Simulation summary

Within linear response in r²SCAN, Cu8Ga (I4/mmm, tetragonal) is found to have an electron-phonon coupling λ of 0.20.
Ti3ON (Imm2, orthorhombic) (spin-orbit: if heavy) was studied in linear response in r²SCAN, where its electron-phonon coupling λ equals 0.69.
Within linear response in PBEsol, TaGe (Pnma, orthorhombic) is found to have an electron-phonon coupling λ of 1.23.
Within linear response in r²SCAN, PrPtSn (P-62m, hexagonal) is found to have an electron-phonon coupling λ of 0.20.
Within linear response in r²SCAN, Sc4Se3S (Cmmm, orthorhombic) is found to have an electron-phonon coupling λ of 0.56.
Within linear response in r²SCAN, Sc8N5 (R-3m, rhombohedral) (spin-orbit: if heavy) is found to have an electron-phonon coupling λ of 0.28.
Zr5N6 (C2/m, monoclinic) was studied in linear response in PBEsol, where its electron-phonon coupling λ equals 0.65.
Within linear response in r²SCAN, NiPdGe2 (P21/m) is found to have an electron-phonon coupling λ of 0.35.